Simulation summary

| formula | system | method | remark | result |
|---|---|---|---|---|
| hydrogenated a-SiC containing 42 atom % H (Si40C44H60 supercell) | reaction Si-C + HBr → Si-Br + H-C of one molecule with one Si-C bond, at one 1.9 Å bond picked for a low transition state, with the attacked Si bonded to 4 C, and the leaving C to 4 Si at angles of 84°, 104° and 136° to the bond | PBE0-D3(BJ) on r2SCAN+rVV10 geometries | barely checked against measurements; the glass is a bond-switching model; probably about 0.2 eV too low, to judge by coupled cluster on molecules; the highest of 2 saddles | reaction barrier measured from the free molecule and the empty glass 0.37 eV |
| non-crystalline CaMgSi2O6 | reaction Ca-O + NH3 → Ca-NH2 + H-O of one molecule with one Ca-O bond, at one 2.41 Å bond picked as typical, with the attacked Ca bonded to 7 O, and the leaving O to 1 Si and 3 Ca at angles of 98°, 101° and 161° to the bond | r2SCAN+rVV10 | barely checked against measurements; a learned potential made the glass; other bonds change too; probably about 0.2 eV too low, to judge by coupled cluster on molecules; the search is unsure in glasses with a metal; the attacked bond doesn't fully break; includes a lasting rearrangement of the glass | reaction barrier measured from the free molecule and the empty glass 1.34 eV |
| silicon-rich amorphous SiN:H network in which H makes up 13% of the atoms (Si52N56H16 cell) | reaction Si-N + HCl → Si-Cl + H-N of one molecule with one Si-N bond, at one 1.71 Å bond picked as typical, with the attacked Si bonded to 4 N, and the leaving N to 3 Si at angles of 105° and 117° to the bond | rev-vdW-DF2 on r2SCAN+rVV10 geometries | barely checked against measurements; the glass is a bond-switching model; probably about 0.2 eV too low, to judge by coupled cluster on molecules; the attacked bond doesn't fully break | reaction barrier measured from the free molecule and the empty glass 2.23 eV; activation barrier ΔE‡ referenced to the molecule's most stable precursor state at the bond 2.24 eV |
| α-cristobalite SiO2(101) at a single-silanol coverage of 4.9 groups/nm² | etch step (*NH)SiF3 + H2O(g) → *NH2 + SiF3(OH)(g) (H2O breaking the last Si-N back bond), 1.63 nm² cell | HSE06-D3(BJ)//r2SCAN+rVV10 with a ωB97M-V cluster correction | r2SCAN+rVV10 missed its lab check on barriers; the reference surface relaxed to a lower form | E(TS) − E(separated reactants) 0.80 eV |
| Br-terminated Si(100)-(2×1), one Br per dimer atom | etch step (*Si)2SiBr2 + Cl(g) → (*Si)SiBr2Cl + *Si• (Cl• breaking the Si-Si back bond; once the site has reacted with 1 Br2), 1.18 nm² cell | HSE06-D3(BJ)//r2SCAN+rVV10 | this method missed its lab check on barriers; includes the strain of a crowded layer; its electronic state is in doubt; one ligand starts as a bridge to another atom; other bonds change too; semilocal DFT tends to lower or remove radicals' barriers; without the halogen atom's spin-orbit coupling | energy of the transition state relative to the isolated reactants -0.09 eV |
| Ge(100)-(2×1) saturated with coadsorbed OH and H (one of each per dimer, OH in a same-side arrangement along the row) | etch step (*Ge)2(*GeH)Ge(OH) + HBr(g) → (*Ge)2GeBr(OH) + *GeH2 (HBr breaking the Ge-Ge dimer bond), at the Ge that starts bonded to O at 1.80, Ge at 2.44, Ge at 2.45 and Ge at 2.51 Å, whose 2.51 Å bond breaks, 1.28 nm² cell | HSE06-D3(BJ)//r2SCAN+rVV10 | r2SCAN+rVV10 missed its lab check on barriers; a higher saddle may lie on the way | E(TS) − E(separated reactants) 0.75 eV; reverse activation barrier 1.61 eV |
| amorphous SrTiO3 | reaction Ti-O + H2 → Ti-H + H-O of one molecule with one Ti-O bond, mean over 3 typical bonds | rev-vdW-DF2 on r2SCAN+rVV10 geometries | barely checked against measurements; a learned potential made the glass; probably about 0.2 eV too low, to judge by coupled cluster on molecules; the search is unsure in glasses with a metal; reducing the cations instead may be far more favourable; at some sites the attacked bond doesn't fully break | reaction barrier measured from the free molecule and the empty glass 1.79 eV |
| hydrogenated amorphous Si network (H12Si108) in which 10% of the atoms are H | reaction Si-H + H2S → Si-SH + H2 of one molecule with one Si-H bond, at one 1.5 Å bond picked as typical, with the attacked Si bonded to 1 H and 3 Si, and the leaving H to 1 Si | PBE0-D3(BJ) on r2SCAN+rVV10 geometries | barely checked against measurements; a learned potential made the glass; some cells of the glass have a lower form; probably about 0.2 eV too low, to judge by coupled cluster on molecules | reaction barrier measured from the free molecule and the empty glass 1.64 eV |
| amorphous InGaZnO4 | reaction Ga-O + NH3 → Ga-NH2 + H-O of one molecule with one Ga-O bond, lowest found in a search over such bonds | r2SCAN+rVV10 | barely checked against measurements; a learned potential made the glass; probably about 0.2 eV too low, to judge by coupled cluster on molecules; the search is unsure in glasses with a metal | reaction barrier measured from the free molecule and the empty glass 0.17 eV |
| PSG with a cation fraction P/(P + Si) of 1/9 (model Si32P4O74) | reaction Si-O + H2S → Si-SH + H-O of one molecule with one Si-O bond, at one 1.62 Å bond picked as typical, with the attacked Si bonded to 4 O, and the leaving O to 2 Si at an angle of 148° to the bond | rev-vdW-DF2 on r2SCAN+rVV10 geometries | barely checked against measurements; the glass is a bond-switching model; probably about 0.2 eV too low, to judge by coupled cluster on molecules | reaction barrier measured from the free molecule and the empty glass 2.16 eV; activation barrier ΔE‡ referenced to the molecule's most stable precursor state at the bond 1.37 eV |
| p-OSG (SiCOH) with 2 CH3 per 3 Si (cell composition Si27C18O45H54) | reaction Si-O + CH3OH → Si-OCH3 + H-O of one molecule with one Si-O bond, at one 1.61 Å bond picked for a low transition state, with the attacked Si bonded to 4 O, and the leaving O to 2 Si at an angle of 148° to the bond | rev-vdW-DF2 on r2SCAN+rVV10 geometries | barely checked against measurements; the glass is a bond-switching model; probably about 0.2 eV too low, to judge by coupled cluster on molecules | reaction barrier measured from the free molecule and the empty glass 0.69 eV; activation barrier ΔE‡ referenced to the molecule's most stable precursor state at the bond 0.94 eV |
| non-crystalline GeSe | reaction Ge-Ge + CH3OH → Ge-OCH3 + H-Ge of one molecule with one Ge-Ge bond, at one 2.52 Å bond picked for a low transition state and for a low product, with the attacked Ge bonded to 3 Se and 1 Ge, and the leaving Ge to 2 Se and 2 Ge at angles of 96°, 102° and 140° to the bond | PBE0-D3(BJ) on r2SCAN+rVV10 geometries | barely checked against measurements; a learned potential made the glass; other bonds change too; probably about 0.2 eV too low, to judge by coupled cluster on molecules; a higher saddle may lie on the way | reaction barrier measured from the free molecule and the empty glass 1.30 eV; activation barrier ΔE‡ referenced to the molecule's most stable precursor state at the bond 1.36 eV |